DFT results

According to LC-ωPBE, a regular Si-O bond near the interface of HfO2/nitrided SiO2 on Si(001) (1.4 Å into the amorphous SiO2 from interface 2, the first interface of SiO2 with HfO2, total charge 0, reaction: among the atoms of Si-O + a free H atom, a step that breaks Hf-O and Hf-O and forms Hf-O, Hf-O, Hf-O and O-H) (remark: one path at one site in one model; may include a change elsewhere in the stack; not checked against measurements) has an initial-state energy relative to the neutral site and a free H atom of 0.02 eV.
According to r²SCAN+rVV10, a loss peak (mostly the O-H stretch of hydrogen-bonded OH bonded to Si) in the infrared difference spectrum (after less before, reacting groups only, field normal to the surface, 20 cm-1 line width) of the step O-H* + HfCl4 → O-HfCl3* + HCl on (0001)-oriented SiC (4H polytype) with one OH bonded to each uppermost silicon atom (1.0 nm² supercell) (remark: an idealized termination; the product may have lower forms) has an ω_harm of 3637 1/cm.
At the B3LYP-D4/C-PCM with 12 explicit outer waters level, Hf(H3SiO4)(OH)2(H2O)3⁺ (aq) (octahedral, singlet, ligand bound by 1 O, protonated at O ×3; ligand, in any protonation state: silicate) shows an average Hf–O(ligand) bond length of 2.009 angstrom, an average Hf–O(hydroxide) bond length of 2.014 angstrom, a mean Hf–O(H2O) bond length of 2.255 angstrom, a number of hydrogen bonds accepted from the solute by outer-shell water molecules of 9 and a number of hydrogen bonds donated to the solute by outer-shell water molecules of 5.
At the harmonic transition-state theory on rev-vdW-DF2 level, the splitting of adsorbed SiFI into adsorbed SiI and one fluorine adatom on the silicon-terminated (210) face of HfSi (axis lengths b < c < a) (remark: this method missed its lab check on barriers) shows a log10 of the rate constant of the forward reaction in s⁻¹ at 200 °C of 10.2, a log10 of the rate constant of the forward reaction in s⁻¹ at 300 °C of 10.6, a log10 of the rate constant of the forward reaction in s⁻¹ at 400 °C of 11.0 and a lg(k_rev/s⁻¹) at 300 °C, site-normalised, unit coverages of 7.8.